{"formula": "α-VIr", "sg": "Cmmm", "case": "(201) face", "xc": "r2SCAN meta-GGA", "workfunction [eV]": 4.62}
{"formula": "TiNb8Al", "sg": "R-3m", "xc": "a learned potential, on a structure that the potential relaxed and DFT didn't", "volume of the MLFF-optimized structure without DFT optimization [Å^3/atom]": 17.57, "MLIP formation energy (MLIP-relaxed structure, no DFT relaxation) [eV per atom]": -0.023, "MLIP energy above competing phases (MLIP-relaxed structure, no DFT relaxation) [meV/atom]": 76}